Simulation summary

Calculations on Ag substituting for Pt in LaPtCu4 in P-6m2 (1 in 6) with MS-B86bl (remark: doubtful: it includes the strain energy of another functional's geometry) yield a substitution energy of 1.49 eV. With PBEsol, we obtain for an antimony substitutional on sulfur in monoclinic Ag₂Al₂STe₃ in C2 (1/6 substitution) a substitution energy of 2.19 eV. With rMS-RPBEl, we obtain for a tantalum substitutional on hafnium in cubic HfFe₄Pt in F-43m (1/4 substitution) (remark: doubtful: it includes the strain energy of another functional's geometry) a substitution energy of 0.51 eV. With r²SCAN+SOC, we obtain for a tungsten substitutional on molybdenum in monoclinic ZrMo₂B₄ in C2/m (1/10 substitution) a substitution energy of 0.23 eV. With PET-MAD-S 1.6 (machine-learned potential), we obtain for Sb substituting for P (site 3 of 5) in Mo8P5 in Pm (1 in 10) a substitution energy of 2.78 eV. Calculations on Y substituting for Ca in Sr2CaAu in Cmcm (1 in 6) with OFR2 yield a substitution energy of 0.44 eV. Calculations on a scandium substitutional on lutetium (site 2 of 3) in rhombohedral lutetium sesquitelluride in R-3 (1/12 substitution) with r²SCAN+D3(BJ)-ATM yield a substitution energy of 0.29 eV. Calculations on N substituting for O (next to 2 Ta) in Ba2TaRuO6 in P4/mmm (1 in 24) with r2SCAN yield a substitution energy of 3.66 eV. With MACE-MPA-0 (machine-learned potential), we obtain for a rhenium substitutional on cobalt in B2 CoFe (1/16 substitution) a substitution energy of 1.01 eV. Calculations on Ag substituting for Cu in BaCuBi in P-6m2 (1 in 8) with PBEsol yield a substitution energy of -0.24 eV. Calculations on a magnesium substitutional on zinc in orthorhombic LaPt₄Zn in Cmmm (1/6 substitution) with PET-OMat-S (machine-learned potential) yield a substitution energy of -0.34 eV. Calculations on an indium substitutional on gallium in gallium monoarsenide (1/27 substitution) with r²SCAN+D3(BJ) yield a substitution energy of 0.35 eV. Calculations on a zinc substitutional on cobalt in orthorhombic Y₅Co₂Pt in Fmmm (1/8 substitution) with optB88-vdW (remark: doubtful: it includes the strain energy of another functional's geometry) yield a substitution energy of 0.33 eV. With PBEsol, we obtain for a chlorine substitutional on oxygen (site 3 of 3) in double perovskite lanthanum zinc titanate (1/24 substitution) a substitution energy of 4.10 eV. With r2SCAN, we obtain for an aluminum substitutional on zinc in tetragonal FeIr₂Zn in P4/mmm (1/8 substitution) (remark: doubtful: it includes the strain energy of another functional's geometry) a substitution energy of -1.58 eV. With r2SCAN, we obtain for a zinc substitutional on molybdenum (site 1 of 2) in hexagonal molybdenum mononitride in P6₃/mmc (1/16 substitution) a substitution energy of 1.30 eV.